Computed values

Crystal & Symmetry & Case & Method & Remark & Result \\
\hline
cubic nickel diarsenide & Fm$\bar{3}$m & (111) surface plane, 10.0 Å slab & DFT-PBEsol & - & ⟨d$_{NN}$⟩ 2.474 Å; extent of the slab's atomic coordinates along the surface normal 8.130 Å; min. internuclear distance 2.460 Å \\
orthorhombic Ir1 Ni1 Si2 Ti2 & Pmn2$_1$ & (100) surface plane, 5.6 Å slab & DFT (r2SCAN) & - & ⟨d$_{NN}$⟩ 2.380 Å; extent of the slab's atomic coordinates along the surface normal 4.208 Å; min. internuclear distance 2.186 Å \\
orthorhombic Cu1 Sn4 & Ccce & (110) surface plane, 11.1 Å slab & DFT-PBEsol & - & ⟨d$_{NN}$⟩ 2.656 Å; extent of the slab's atomic coordinates along the surface normal 10.07 Å; min. internuclear distance 2.627 Å \\
monoclinic Al1 Pb1 & C2/m & (100) surface plane, 5.3 Å slab & DFT-PBEsol & - & ⟨d$_{NN}$⟩ 2.978 Å; extent of the slab's atomic coordinates along the surface normal 2.810 Å; min. internuclear distance 2.769 Å \\
trigonal Ga5 In1 N6 & P31m & (10$\bar{1}$0) surface plane, 9.7 Å slab & DFT-PBEsol & - & ⟨d$_{NN}$⟩ 1.913 Å; extent of the slab's atomic coordinates along the surface normal 8.527 Å; min. internuclear distance 1.831 Å \\
monoclinic O4 Pb3 Sn1 & Pm & free-standing 2D crystal, 2 ML & PBE+D3(BJ) & - & ⟨d$_{NN}$⟩ 2.205 Å; thickness between the outermost atoms 8.648 Å; mean interlayer d-spacing 5.883 Å \\
hexagonal indium monotelluride & P6$_3$/mmc & free-standing 2D crystal, 1L nanosheet & r2SCAN+D3(BJ) & - & ⟨d$_{NN}$⟩ 2.815 Å; thickness between the outermost atoms 5.549 Å; unit cell dimension a 4.311 Å \\
molysite (ferric chloride) & R$\bar{3}$ & free-standing 2D crystal, 3 ML & rVV10 & not the ground state & ⟨d$_{NN}$⟩ 2.407 Å; thickness between the outermost atoms 14.28 Å; mean interlayer d-spacing 5.753 Å \\
rhombohedral C1 Ge3 & R3m & (11$\bar{2}$0) surface plane, 3.7 Å slab & DFT-PBE & - & ⟨d$_{NN}$⟩ 2.025 Å; extent of the slab's atomic coordinates along the surface normal 3.047 Å; min. internuclear distance 1.869 Å \\
2H-tungsten disulfide & - & free-standing 2D crystal, 4 ML & rev-vdW-DF2 & - & ⟨d$_{NN}$⟩ 2.417 Å; thickness between the outermost atoms 21.83 Å; mean interlayer d-spacing 6.226 Å \\
monoclinic C6 Hf1 Nb3 Ti2 & C2/m & (100) surface plane, 13.3 Å slab & DFT-PBEsol & - & ⟨d$_{NN}$⟩ 2.150 Å; extent of the slab's atomic coordinates along the surface normal 11.19 Å; min. internuclear distance 2.075 Å \\
half-Heusler MgNiBi & F$\bar{4}$3m & (110) surface plane, 8.9 Å slab & DFT-PBE & - & ⟨d$_{NN}$⟩ 2.625 Å; extent of the slab's atomic coordinates along the surface normal 6.883 Å; min. internuclear distance 2.533 Å \\
hexagonal C2 N1 Zr3 & P6$_3$22 & (10$\bar{1}$0) surface plane, 9.7 Å slab & DFT-PBEsol & - & ⟨d$_{NN}$⟩ 2.208 Å; extent of the slab's atomic coordinates along the surface normal 8.038 Å; min. internuclear distance 2.084 Å \\
TaSnSeS3 & - & sheet & DFT (r2SCAN) & - & ⟨d$_{NN}$⟩ 2.515 Å; thickness between the outermost atoms 3.205 Å; unit cell dimension a 7.127 Å; lattice constant b 13.13 Å; mean bond length at the S site for 3-fold coordination 2.547 Å; mean bond length at the Se site for 3-fold coordination 2.664 Å \\
tetragonal ordered Hf$_{0.5}$Ti$_{0.5}$N & P4/mmm & (110) surface plane, 4.4 Å slab & DFT-PBEsol & - & ⟨d$_{NN}$⟩ 2.102 Å; extent of the slab's atomic coordinates along the surface normal 2.312 Å; min. internuclear distance 2.086 Å \\
alpha-sodium ferrite & - & (11$\bar{2}$0) surface plane, 7.6 Å slab & DFT-PBE & not the ground state & ⟨d$_{NN}$⟩ 1.994 Å; extent of the slab's atomic coordinates along the surface normal 6.637 Å; min. internuclear distance 1.794 Å \\